According to rev-vdW-DF2, the reaction SiH3N(CH3)2* → N(CH3)2* + SiH3* on Si-terminated TaSi2(10-12) precovered with 3.9 N(CH3)2 per nm² (1.53 nm² cell) (remark: the barrier may be far too high, as the path may not begin at the reactant's lowest pose; the layer rearranges into a higher form than its reference, and a lower one may exist; a lower path, on which other bonds change too, may exist) has a transition-state N–Si bond length for the bond being broken of 2.64 Å, a magnitude of the imaginary vibrational wavenumber at the saddle point, slab kept rigid of 186 cm⁻¹, a net QTAIM charge on the adsorbate in the transition state of -1.20 e and a ZPVE correction to the forward barrier height of -0.07 eV.